Relaxed structures from a DFT study of the step O-H* + BCl3 → O-BCl2* + HCl on α-cristobalite SiO2(101) with 4.9 single silanols per nm²

They can include metastable forms, forms that only their symmetry keeps from distorting, and reference structures, such as a clean host or a free molecule. Many lattices were held, and may come from another functional. Learned potentials proposed many of the starting structures, and made any amorphous part.

A slab (1 B, 2 Cl, 15 H, 64 O and 32 Si atoms), relaxed in r2SCAN+rVV10 with the first 40 atoms held:
114
Lattice="12.8567 0 0 -2.0524 12.6918 0 0 0 20" pbc="T T F"
H 7.08 2.814 4.75
H 3.353 5.987 4.75
H -0.375 9.16 4.75
H 8.755 12.333 4.75
H 1.73 0.184 5.224
H 10.859 3.357 5.224
H 7.132 6.53 5.224
H 3.405 9.703 5.224
O 5.86 1.102 6.082
Si 6.589 2.542 6.105
O 2.133 4.275 6.082
Si 2.862 5.715 6.105
O 11.262 7.448 6.082
Si -0.866 8.888 6.105
O 7.535 10.621 6.082
Si 8.264 12.061 6.105
O 9.267 0.518 6.524
O 5.539 3.691 6.524
O 1.812 6.864 6.524
O 10.941 10.037 6.524
Si 2.254 0.295 6.593
O 0 2.816 6.648
Si 11.383 3.467 6.593
O 9.129 5.989 6.648
Si 7.656 6.64 6.593
O 5.402 9.162 6.648
Si 3.929 9.813 6.593
O 1.675 12.335 6.648
O 2.383 1.84 7.04
O 11.512 5.013 7.04
O 7.785 8.186 7.04
O 4.058 11.358 7.04
Si 5.232 0.017 7.095
Si 1.505 3.19 7.095
Si 10.634 6.363 7.095
Si 6.907 9.536 7.095
O 7.806 2.577 7.164
O 4.078 5.75 7.164
O 0.351 8.923 7.164
O 9.481 12.096 7.164
Si 9.107 1.719 7.605
O 10.409 2.677 7.615
Si 5.379 4.892 7.605
O 6.681 5.848 7.616
Si 1.651 8.064 7.603
O 2.951 9.024 7.617
Si 10.777 11.238 7.601
O -0.772 12.189 7.618
O 5.236 0.644 8.586
O 1.522 3.837 8.57
O 10.663 7.01 8.571
O 6.934 10.182 8.571
O 8.928 1.149 9.105
O 5.188 4.323 9.106
O 1.467 7.478 9.099
O 10.551 10.659 9.092
Si 4.59 0.43 10.048
O 0.093 2.16 9.999
Si 0.857 3.59 10.014
O 9.205 5.343 9.977
Si 9.986 6.762 10.009
O 5.453 8.529 9.973
Si 6.251 9.941 10.007
O 1.712 11.721 10.037
O -0.173 4.791 10.348
O 8.962 7.966 10.337
O 5.242 11.155 10.335
O 3.593 1.65 10.398
Si 9.4 1.363 10.643
Si 5.671 4.548 10.638
Si 1.934 7.69 10.637
Si 11.032 10.857 10.624
O -0.355 10.214 10.823
O 10.874 0.757 10.897
O 7.141 3.932 10.883
O 3.409 7.1 10.904
O 9.518 2.931 11.015
O 5.795 6.118 11
O 2.038 9.267 10.988
O -1.672 12.417 11.008
Si 12.425 1.119 11.136
O 2.024 3.64 11.131
Si 8.687 4.31 11.124
O 11.143 6.786 11.14
Si 4.957 7.491 11.124
O 7.408 9.947 11.139
Si 1.176 10.617 11.084
O 5.754 0.419 11.168
Si 3.344 2.792 11.526
Si -0.396 5.916 11.496
Si 8.723 9.077 11.495
Si 5.037 12.255 11.514
O 8.343 0.585 11.584
O 4.622 3.781 11.602
O 0.879 6.91 11.583
O 9.994 10.077 11.59
O -0.187 1.79 12.6
O 8.911 5.009 12.581
O 5.194 8.187 12.58
O 1.352 11.3 12.564
H 0.725 1.766 12.926
H 9.81 4.948 12.935
O -0.751 5.205 12.918
H 6.101 8.147 12.92
O 8.372 8.343 12.905
O 4.786 11.521 12.936
O 2.943 2.146 12.959
H 8.728 7.458 13.048
H 4.978 10.578 13.005
H -0.334 4.359 13.115
H 3.505 1.497 13.403
B 1.883 11.072 13.765
Cl 2.353 9.477 14.316
Cl 2.048 12.433 14.882

A slab (1 B, 2 Cl, 15 H, 64 O and 32 Si atoms), relaxed in rev-vdW-DF2 with the first 40 atoms held:
114
Lattice="12.8567 0 0 -2.0524 12.6918 0 0 0 20" pbc="T T F"
H 7.08 2.814 4.75
H 3.353 5.987 4.75
H -0.375 9.16 4.75
H 8.755 12.333 4.75
H 1.73 0.184 5.224
H 10.859 3.357 5.224
H 7.132 6.53 5.224
H 3.405 9.703 5.224
O 5.86 1.102 6.082
Si 6.589 2.542 6.105
O 2.133 4.275 6.082
Si 2.862 5.715 6.105
O 11.262 7.448 6.082
Si -0.866 8.888 6.105
O 7.535 10.621 6.082
Si 8.264 12.061 6.105
O 9.267 0.518 6.524
O 5.539 3.691 6.524
O 1.812 6.864 6.524
O 10.941 10.037 6.524
Si 2.254 0.295 6.593
O 0 2.816 6.648
Si 11.383 3.467 6.593
O 9.129 5.989 6.648
Si 7.656 6.64 6.593
O 5.402 9.162 6.648
Si 3.929 9.813 6.593
O 1.675 12.335 6.648
O 2.383 1.84 7.04
O 11.512 5.013 7.04
O 7.785 8.186 7.04
O 4.058 11.358 7.04
Si 5.232 0.017 7.095
Si 1.505 3.19 7.095
Si 10.634 6.363 7.095
Si 6.907 9.536 7.095
O 7.806 2.577 7.164
O 4.078 5.75 7.164
O 0.351 8.923 7.164
O 9.481 12.096 7.164
Si 9.109 1.715 7.627
O 10.418 2.678 7.647
Si 5.38 4.888 7.627
O 6.691 5.849 7.647
Si 1.652 8.059 7.625
O 2.961 9.024 7.648
Si 10.777 11.233 7.623
O -0.763 12.189 7.65
O 5.239 0.653 8.599
O 1.525 3.848 8.58
O 10.667 7.021 8.581
O 6.937 10.191 8.582
O 8.918 1.133 9.136
O 5.178 4.307 9.137
O 1.453 7.464 9.13
O 10.531 10.646 9.122
O 0.107 2.135 10.015
Si 0.851 3.589 10.031
O 9.212 5.322 9.992
Si 9.979 6.763 10.025
O 5.458 8.51 9.993
Si 6.244 9.942 10.026
Si 4.584 0.428 10.069
O 1.719 11.696 10.05
O 8.928 7.962 10.347
O 5.211 11.154 10.348
O 3.558 1.642 10.419
O -0.209 4.782 10.359
Si 9.415 1.338 10.682
Si 5.686 4.522 10.678
Si 1.943 7.661 10.678
Si 11.041 10.827 10.661
O -0.344 10.148 10.832
O 10.892 0.699 10.923
O 7.158 3.874 10.91
O 3.423 7.04 10.928
O 2.081 9.245 11.049
O 9.57 2.913 11.066
O 5.843 6.098 11.052
Si 1.186 10.591 11.116
O -1.624 12.392 11.064
O 5.744 0.439 11.212
Si 12.447 1.096 11.176
O 2.019 3.672 11.163
Si 8.708 4.289 11.162
O 11.135 6.812 11.177
Si 4.972 7.469 11.164
O 7.4 9.974 11.177
Si -0.416 5.903 11.533
Si 8.705 9.066 11.533
O 8.35 0.568 11.642
Si 3.328 2.788 11.567
O 0.885 6.882 11.642
O 10.001 10.051 11.65
Si 5.023 12.245 11.556
O 4.633 3.759 11.662
O -0.177 1.791 12.645
O 8.92 5.011 12.625
O 5.194 8.183 12.628
O 1.33 11.303 12.6
O 8.323 8.309 12.941
H 0.75 1.78 12.968
O 2.889 2.14 13.004
H 9.834 4.956 12.977
O -0.802 5.17 12.953
H 6.112 8.14 12.972
H 4.963 10.539 13.037
O 4.759 11.492 12.98
H -0.408 4.295 13.127
H 8.669 7.405 13.068
H 3.444 1.478 13.464
B 1.81 11.067 13.831
Cl 2.223 9.464 14.418
Cl 1.965 12.442 14.946

A slab (1 B, 2 Cl, 15 H, 64 O and 32 Si atoms), relaxed in PBEsol with the first 40 atoms held:
114
Lattice="12.8567 0 0 -2.0524 12.6918 0 0 0 20" pbc="T T F"
H 7.08 2.814 4.75
H 3.353 5.987 4.75
H -0.375 9.16 4.75
H 8.755 12.333 4.75
H 1.73 0.184 5.224
H 10.859 3.357 5.224
H 7.132 6.53 5.224
H 3.405 9.703 5.224
O 5.86 1.102 6.082
Si 6.589 2.542 6.105
O 2.133 4.275 6.082
Si 2.862 5.715 6.105
O 11.262 7.448 6.082
Si -0.866 8.888 6.105
O 7.535 10.621 6.082
Si 8.264 12.061 6.105
O 9.267 0.518 6.524
O 5.539 3.691 6.524
O 1.812 6.864 6.524
O 10.941 10.037 6.524
Si 2.254 0.295 6.593
O 0 2.816 6.648
Si 11.383 3.467 6.593
O 9.129 5.989 6.648
Si 7.656 6.64 6.593
O 5.402 9.162 6.648
Si 3.929 9.813 6.593
O 1.675 12.335 6.648
O 2.383 1.84 7.04
O 11.512 5.013 7.04
O 7.785 8.186 7.04
O 4.058 11.358 7.04
Si 5.232 0.017 7.095
Si 1.505 3.19 7.095
Si 10.634 6.363 7.095
Si 6.907 9.536 7.095
O 7.806 2.577 7.164
O 4.078 5.75 7.164
O 0.351 8.923 7.164
O 9.481 12.096 7.164
Si 9.111 1.718 7.622
O 10.417 2.679 7.634
Si 5.381 4.891 7.623
O 6.689 5.849 7.635
Si 1.653 8.062 7.622
O 2.959 9.024 7.636
Si 10.779 11.236 7.619
O -0.764 12.188 7.638
O 5.226 0.628 8.606
O 1.527 3.844 8.575
O 10.669 7.014 8.578
O 6.937 10.179 8.581
O 8.938 1.166 9.141
O 5.197 4.332 9.141
O 1.468 7.495 9.137
O 10.542 10.677 9.128
O 0.111 2.132 10.003
Si 0.853 3.582 10.02
O 9.19 5.337 9.982
Si 9.977 6.761 10.017
O 5.428 8.528 9.989
Si 6.239 9.941 10.02
Si 4.588 0.417 10.083
O 1.707 11.7 10.094
O -0.207 4.77 10.34
O 8.943 7.971 10.329
O 5.231 11.17 10.333
O 3.581 1.642 10.432
Si 9.399 1.382 10.694
Si 5.663 4.559 10.691
Si 1.915 7.681 10.696
Si 11.008 10.858 10.677
O -0.378 10.199 10.883
O 10.878 0.779 10.976
O 7.136 3.945 10.972
O 3.398 7.1 10.981
O 9.519 2.951 11.092
O 2.021 3.669 11.143
O 5.791 6.131 11.068
O 2.013 9.253 11.102
O -1.681 12.413 11.102
O 5.753 0.425 11.212
Si 12.44 1.141 11.196
Si 8.69 4.341 11.181
O 11.132 6.797 11.162
Si 4.95 7.514 11.181
O 7.39 9.957 11.169
Si 1.153 10.616 11.164
Si -0.427 5.88 11.513
Si 8.696 9.056 11.519
Si 5.038 12.245 11.549
O 8.343 0.588 11.634
Si 3.324 2.792 11.561
O 0.864 6.864 11.631
O 9.971 10.06 11.645
O 4.613 3.777 11.658
O -0.131 1.873 12.635
O 8.959 5.09 12.618
O 5.225 8.244 12.625
O 1.312 11.326 12.641
H 0.816 1.877 12.912
H 9.896 5.048 12.917
O -0.83 5.129 12.915
H 6.164 8.205 12.919
O 8.307 8.275 12.908
O 2.857 2.159 12.992
H -0.493 4.219 13.035
H 8.614 7.347 12.986
H 4.958 10.514 12.984
O 4.803 11.48 12.965
H 3.391 1.485 13.47
B 1.825 11.156 13.866
Cl 2.255 9.599 14.533
Cl 2.004 12.586 14.898
